Ru3As7P5 [P1] by LDA (remark: doubtful: it includes the strain energy of another functional's geometry) -> RuP4–RuAs4 mixing energy (P-1 endmembers as reference) 33.75 meV/atom